{"compound": "V", "space_group": "Im-3m", "system": "(001) surface, 7.4 Å film", "method": "DFT (LDA)", "remark": "doubtful: it includes the strain energy of another functional's geometry", "E_surf [J m-2]": 2.76, "experimental value": "V (bcc, Im-3m): mean surface energy 2.5 J/m²"}
{"compound": "La3Ni3Ge2", "space_group": "Cmcm", "system": "(001) surface, 7.9 Å film", "method": "optB88-vdW", "remark": "doubtful: it includes the strain energy of another functional's geometry", "E_surf [J m-2]": 1.44}
{"compound": "Ta2Nb2C3", "space_group": "R-3m", "system": "(10-11)-oriented surface, film 10.7 angstroms in thickness", "method": "DFT (PBEsol)", "remark": "doubtful: the cells may differ in a second way, such as a distortion that only some of them made, so their differences needn't come from the stated change", "E_surf [J m-2]": 3.30}
{"compound": "Pt5Ag", "space_group": "P4/mmm", "system": "(110)-oriented surface, film 9.8 angstroms in thickness", "method": "MS-PBEl", "remark": "doubtful: it includes the strain energy of another functional's geometry", "E_surf [J m-2]": 1.94}
{"compound": "VNi", "space_group": "P4/mmm", "system": "(110) surface, 8.8 Å film", "method": "hybrid DFT (HSE06)", "remark": "doubtful: it includes the strain energy of another functional's geometry", "E_surf [J m-2]": 2.90}
{"compound": "FrZnBi", "space_group": "P-6m2", "system": "(11-20)-oriented surface, film 7.0 angstroms in thickness", "method": "optPBE-vdW", "remark": "doubtful: it includes the strain energy of another functional's geometry", "E_surf [J m-2]": 0.30}
{"compound": "BaCa2P2", "space_group": "P-3m1", "system": "(10-11)-oriented surface, film 7.2 angstroms in thickness", "method": "DFT (r2SCAN)", "E_surf [J m-2]": 0.50}
{"compound": "KNaLaNbO5", "space_group": "P4/nmm", "system": "(100)-oriented surface, film 5.8 angstroms in thickness", "method": "hybrid DFT (HSE06)", "E_surf [J m-2]": 0.79}
{"compound": "molybdenum disilicide", "space_group": "Pnma", "system": "(001)-oriented surface, film 8.4 angstroms in thickness", "method": "HISS", "remark": "doubtful: it includes the strain energy of another functional's geometry", "E_surf [J m-2]": 3.03}
{"compound": "Ca2Pd2Au3", "space_group": "C2/m", "system": "(100)-oriented surface, film 13.4 angstroms in thickness", "method": "r2SCAN+SOC", "E_surf [J m-2]": 0.94}
{"compound": "Ca4Zn3Sn", "space_group": "R-3m", "system": "(10-10)-oriented surface, film 4.5 angstroms in thickness", "method": "DFT (PBEsol)", "E_surf [J m-2]": 0.81}
{"compound": "NiSnSb", "space_group": "R-3m", "system": "(0001)-oriented surface, film 21.1 angstroms in thickness", "method": "r2SCAN+rVV10", "remark": "doubtful: it includes the strain energy of another functional's geometry", "E_surf [J m-2]": 0.59}
{"compound": "Zr2MoN3", "space_group": "C2/m", "system": "(100)-oriented surface, film 17.1 angstroms in thickness", "method": "DFT (PBEsol)", "E_surf [J m-2]": 2.47}
{"compound": "Sc3Rh4Zn", "space_group": "R-3m", "system": "(10-10)-oriented surface, film 3.8 angstroms in thickness", "method": "DFT (r2SCAN)", "E_surf [J m-2]": 1.96}
{"compound": "MgZrPdAg", "space_group": "F-43m", "system": "(110)-oriented surface, film 18.6 angstroms in thickness", "method": "PET-MAD-S 1.6 (machine-learned potential)", "E_surf [J m-2]": 1.29}
{"compound": "Zr2NbBi", "space_group": "P4/mmm", "system": "(110)-oriented surface, film 7.8 angstroms in thickness", "method": "AM05", "remark": "doubtful: it includes the strain energy of another functional's geometry", "E_surf [J m-2]": 1.42}